Computed values

BaCaTi2O6 (space group P4/mmm, No. 123), constrained to the BaSrTi2O6 lattice by PBE → calculated direct band gap 2.080 eV
BiMn2SbO6 (space group R3, No. 146), under biaxial strain of +1.5% in the (0001) plane by PET-OMat-S (machine-learned potential) → ΔE vs. the undeformed cell 4.160 meV atom⁻¹, average in-plane normal stress (+ tensile, − compressive) 3.278 GPa
3C-carborundum (space group F-43m, No. 216) by PET-MAD-S 1.6 (machine-learned potential) → ΔE relative to R3m -4.25 meV atom⁻¹
In4P3As (space group R-3m, No. 166), under biaxial strain of -2.4% in the (10-10) plane by r2SCAN → density of states within about 0.2 eV of the Fermi energy 0.438 states/eV per atom